1. In3GaSbAs3 in Amm2, +3.6% biaxial strain in the (100) plane, other dimensions held: SevenNet-0 (machine-learned potential) total energy per atom referenced to zero strain 21.50 meV atom⁻¹, half-trace of the in-plane stress tensor (compression negative) 2.963 GPa
2. Pb3SnS4 in R-3m, +2.4% biaxial strain in the (0001) plane: r2SCAN meta-GGA total energy per atom referenced to zero strain 7.594 meV atom⁻¹, half-trace of the in-plane stress tensor (compression negative) 1.906 GPa